First-principles data

At the DFT (r2SCAN) level, MoCoBe (space group Cmcm) shows a net magnetic moment of 0.62 μB per atom. According to r²SCAN+U, MnFeAlO4 (space group Imma) has a largest atomic moment of 4.14 μB, a magnetisation of 0.00 T and a lead of parallel spins over the best other order of -50 meV per magnetic atom.